{"compound": "the reaction SiH3CH3* → SiH2CH3* + H* on Si-terminated tetragonal MoSi2(112) precovered with 1.8 C6H6 per nm²", "system": "1.65 nm² cell", "method": "r2SCAN+rVV10//rev-vdW-DF2", "remark": "the same calculation in rev-vdW-DF2 missed its lab check on clean surfaces' barriers; any barrier to entering the layer is left out", "ETS relative to the gas-phase reactant [eV]": 0.17}
{"compound": "θ-CuAl₂ symmetric tilt grain boundary (112)[11̄0] with substitutional Ru on Al sites", "system": "number of solute atoms per unit GB area = 1.21 nm⁻²", "method": "r2SCAN + Landauer transport", "remark": "this method missed its lab check on pure metals' clean boundaries; may include another fault beside the boundary; a lower structure may exist; a lower, rearranged form isn't counted; may not be converged", "solute contribution to the specific grain boundary resistance [fΩ m²]": 0.197, "specific resistance (resistance × area) [fΩ m²]": 0.785, "mean electron reflectance [%]": 43.8, "specific Landauer conductance (per unit area) [×10¹⁵ S/m²]": 0.5585}
{"compound": "SiC (silicon carbide)", "space_group": "F4̄3m", "system": "B on C's site at the Si core of the 90° Shockley partial, Burgers vector 1/6⟨112⟩, line along ⟨110⟩, glide plane (111), core structure: glide set, with the double-period reconstruction, one defect per 12.3 Å of line", "method": "HSE06 on r2SCAN geometries", "remark": "the same calculation in r2SCAN missed its lab check in Si", "Eb to the dislocation (Eb > 0 attractive), EF − E_VBM = 0.64 eV [eV]": 2.70, "Eb to the dislocation (Eb > 0 attractive), EF − E_VBM = 2.23 eV [eV]": 1.05}
{"compound": "extra H atom at an interstitial site near the amorphous La₂O₃/amorphous SiO₂ interface", "system": "charge-dependent bonding (+1: 1 La + 1 O, -1: 3 La), 3.0 Å within a-La₂O₃ from interface 2", "method": "HISS", "remark": "one site in one model; shallow levels aren't counted; its depth differs with its charge", "thermodynamically stable charge state with EF at the valence band maximum of amorphous La₂O₃ [e]": 1, "q at EF = E_CBM of amorphous La₂O₃ [e]": -1}
{"compound": "cubic boron nitride", "system": "Co replacing B, charge -1, spin 3/2, about Td symmetry, nucleus: N with 4 B at 1.56 to 1.58 Å, 3.0 Å from the atom with the most spin, mean of 12 alike", "method": "DD-PBE0 on HSE06 geometries", "isotropic hyperfine parameter A_iso of ¹⁴N [MHz]": 0.34, "axial part b of the ¹⁴N hyperfine interaction (A∥ = a_iso + 2b) [MHz]": 0.20, "¹⁴N quadrupole coupling constant e²qQ/h [MHz]": -0.18, "local spin population from Voronoi analysis [electrons]": 0.005}
{"compound": "single S atom inserted into amorphous TiN", "system": "mean over supercells, 50 % occupancy of the lowest-energy site vs. ideal triplet S₂ gas", "method": "RPBE on rescaled r2SCAN geometries", "remark": "not checked against measurements; a site's energy may be too low, if the glass itself settled; a most stable site has a host atom moved to another place, and a lower one may have been missed; a learned potential made the glass", "log₁₀(p/bar) of the gas at 25 °C": -71.7, "log₁₀(p/bar) of the gas at 100 °C": -55.2, "log₁₀(p/bar) of the gas at 400 °C": -26.3}
{"compound": "Sc-doped tetragonal (P42/nmc) HfO₂ with Sc on 6.25% of cation sites and compensating vacancies on 1.56% of O sites", "system": "epitaxially strained to the (111) plane of the polar phase at 0% biaxial strain, in its own lowest-energy orientation, single Hf₃₀Sc₂O₆₃ SQS", "method": "r²SCAN", "remark": "the same calculation in r2SCAN+rVV10 missed its lab check; the tetragonal cell is distorted, and is tetragonal only on average", "ΔE relative to the polar Pca2_1 film [meV per formula unit]": 49.2}
{"compound": "one Cl atom replacing one O atom in amorphous Ga-Zn oxide (Ga:Zn atomic ratio 2:1)", "system": "site-averaged value", "method": "r²SCAN", "remark": "a learned potential made the glass; not checked against measurements", "reaction energy ΔE for V_O (charge 0) + ½Cl₂ → filled site (charge +1) with EF at the conduction band minimum (negative if favourable) [eV]": -1.95, "reaction energy ΔE for V_O (charge +2) + ½Cl₂ → filled site (charge +1) with EF at the conduction band minimum (negative if favourable) [eV]": -2.44}
{"compound": "the reaction Al(dmap)(CH3)2* → Al(CH3)2* + dmap* on Al-terminated NiAl(100)", "system": "dmap: 1-dimethylamino-2-propoxide", "method": "harmonic transition-state theory on RPBE//rev-vdW-DF2", "log10(k1/s⁻¹), forward step, T = 200 °C": 10.2, "log10(k1/s⁻¹), forward step, T = 300 °C": 10.7, "log10(k1/s⁻¹), forward step, T = 400 °C": 11.1, "base-10 logarithm of the per-site reverse rate constant in s⁻¹ at 300 °C and unit coverages": 6.1, "log10 of the reactive sticking probability at 300 °C": -4.3}
{"compound": "free-standing Hf₀.₅Zr₀.₅O₂ slab (parent phase: monoclinic P21/c, orientation: (1̄11), cation layers: 6)", "system": "Hf and Zr in alternate planes, with 2 H2O taken up on each face, doped with 1 La for Hf and 1 interstitial H per 44 Å² cell, dopants in the middle layers", "method": "PBEsol on r2SCAN+rVV10 geometries", "remark": "not checked against measurements; sensitive to the arrangement of H; its sign can depend on which middle layer the dopants took", "doping-induced shift in the vacuum-level offset (high-E_vac side minus low-E_vac side, as assigned before doping) [eV]": -0.63}
{"compound": "OH-terminated α-cristobalite SiO₂(101) with 4.9 OH nm⁻² as single silanols", "system": "reaction O-H* + BH3 → O-BH2* + H2 (first ligand exchange), 1.63 nm² surface cell", "method": "transition-state theory on HSE06-D3(BJ)//r2SCAN+rVV10", "remark": "r2SCAN+rVV10 missed its lab check on barriers", "common logarithm of the rate coefficient in s⁻¹ for reaction from the adsorbed state at T = 400 °C": 5.4}
{"compound": "Ti₂AlC (titanium aluminum carbide)", "space_group": "P6₃/mmc", "system": "Pd replacing Ti", "method": "optB86b-vdW on r2SCAN geometries", "remark": "not checked against measurements", "dissolution energy of Pd with elemental bulk Pd and Ti as reference states [eV]": 2.12}
{"compound": "hydroxylated h-La₂O₃(0001) with 10.0 OH nm⁻²", "system": "C atom (bonded to O and 2 C, and to O of the surface) of intact adsorbed hexafluoroacetylacetone (enol), coverage = 0.83/nm2", "method": "PBEsol ΔSCF on r2SCAN+rVV10 geometries", "remark": "its lab check passed, but had no case like this; one of several forms of this termination; the surface is metastable, as it has a lower form; a bond of the surface opens; a little less sure, as it converged slowly", "C 1s BE (vs. E_vac of the adsorbate-free surface, one-point calibration to experiment) [eV]": 291.94}
{"compound": "(0001) face of beta-Si₃N₄ carrying 6.0 NH₂ sites and 6.0 NH sites per nm²", "system": "band of the scissor of NH2 bonded to Si (the lower in wavenumber of 2 such; 2 modes per cell) at the reacting site after the step Ru(chd)(CO)3 → Ru(chd)(CO)2* + CO (chd = 1,3-cyclohexadiene), 1.5 nm² supercell", "method": "r2SCAN+rVV10", "remark": "not checked against measurements; the product may have lower forms", "out-of-plane IR intensity per cell [km/mol]": 27}
{"compound": "AlSb (F-43m) with Si on 6.25% of the Sb sites (1.1×10²¹ cm⁻³)", "system": "periodic array of neutral dopants, at the undoped r2SCAN+rVV10 lattice, no spin-orbit coupling", "method": "LAK on r2SCAN geometries", "remark": "the same calculation in HSE06 missed its lab check", "optical m* (undoped host, RBA, same hole density p) [m_e]": 0.446, "unscreened plasma frequency ħω_p (rigid-band model of the undoped host, same hole density) [eV]": 1.82}
{"compound": "amorphous WO₃ with one added Co atom", "system": "charge state q = +3, arithmetic mean over cells", "method": "HSE06 on r2SCAN geometries", "remark": "not checked against measurements; a learned potential made the glass; a saddle is unconfirmed; a lower path may be missing", "energy barrier to migrate 10 Å from the most stable site [eV]": 2.80}
{"compound": "Si-on-C substitution near the interface of a nitrided SiO₂ layer on 4H-SiC(112̄0)", "system": "3.8 Å inside the 4H-SiC as measured from interface 2, site with 4 bonds to Si", "method": "HSE", "remark": "one site in one model; shallow levels aren't counted", "favored charge state with the Fermi energy at the 4H-SiC VBM [e]": 1, "thermodynamically stable charge state with the Fermi level at the 4H-SiC CBM [e]": 0.00}
{"compound": "Mo(110) with 0.5 ML O in threefold hollows, (2×1)", "system": "band of the torsion of CH3 bonded to N (one mode per cell) at the reacting site after the step SiMe3(NMe2) → SiMe3* + NMe2*, 1.1 nm² supercell", "method": "rev-vdW-DF2", "remark": "such values missed their lab check in r2SCAN+rVV10; the product may have lower forms", "band position (harmonic approximation) [1/cm]": 318}
{"compound": "cubic boron arsenide", "space_group": "F4̄3m", "system": "interstitial Cl, charge state +1, free-carrier scattering neglected, defect concentration 1 × 10²⁰ cm⁻³", "method": "HSE06 (partly with r2SCAN force constants) + T-matrix and Boltzmann transport", "remark": "the same calculation in r2SCAN missed its lab check on dopants that give free carriers; from a small supercell, whose images affect the defect strongly; rough, as an atom is too loosely held to be harmonic", "lattice thermal conductivity κL at 300 K for a boundary mean free path of 20 nm [W m⁻¹ K⁻¹]": 18.3, "lattice thermal conductivity κL at 300 K for a boundary mean free path of 100 nm [W m⁻¹ K⁻¹]": 46.6, "lattice thermal conductivity κL at 300 K for a boundary mean free path of 1000 nm [W m⁻¹ K⁻¹]": 90.2}
{"compound": "BSG (Si₃₀B₈O₇₂, B:Si = 4:15)", "system": "one NH3 molecule, most stable site in a single supercell, center 2.19 Å from the nearest unperturbed host atom, shortest guest–host distance d(N–B) = 1.67 Å, static", "method": "r2SCAN+rVV10", "remark": "the glass is a bond-switching model", "highest harmonic normal-mode frequency of the gas species with the glass network fixed [1/cm]": 3490, "2nd highest harmonic vibrational wavenumber of the guest in the rigid glass [1/cm]": 3470, "rigid-host harmonic frequency ω of guest mode 3 (in descending order of frequency) [1/cm]": 3380, "4th highest harmonic frequency of the guest (host atoms fixed) [1/cm]": 1630, "5th highest harmonic frequency of the guest (host atoms fixed) [1/cm]": 1620, "6th highest harmonic frequency of the guest (host atoms fixed) [1/cm]": 1350}
{"compound": "amorphous In-Ga-Zn oxide (In:Ga:Zn = 3:1:1)", "system": "O atom (bonded to 3 Ga at 1.85 to 1.99 Å), defect-free, quenched sample 7", "method": "LAK on r2SCAN geometries", "remark": "such values missed their lab check; a learned potential made the glass", "¹⁷O quadrupolar coupling constant C_Q [MHz]": 4.73}
{"compound": "AlN(0001), with NH2 on three in four of the top Al atoms and NH3 on the rest, then modified (NH2 replaced by Cl: 1.0 per nm²)", "system": "recoil ejection of Cl from the surface, 6.736 eV Cl recoil perpendicular to and away from the surface, site 0.22 Å below the outermost atom, 1 Cl–Al surface bond, cell area 1.00 nm², 0 K, one run", "method": "r2SCAN molecular dynamics", "potential energy gain after 68.78 fs [eV]": 2.97}
{"compound": "C (carbon)", "space_group": "Fd3̄m", "system": "interstitial N, charge -1, C2v symmetry, local vibrational mode: the highest of 2, mainly a stretch of C-N", "method": "PBEsol at r2SCAN's lattice", "harmonic wavenumber ν̃ [1/cm]": 1839}
{"compound": "bare W(110)", "system": "C atom (bonded to 3 H and C; one of 3 alike) of intact adsorbed NEt3, coverage 0.88 per nm²", "method": "RPBE ΔSCF on r2SCAN+rVV10 geometries", "remark": "its lab check passed, but had no case like this; the hole is probably overscreened in this small cell; a charge-transfer final state, so the main line may lie higher", "C 1s binding energy (referenced to the Fermi level, calibrated to one measured line) [eV]": 285.66}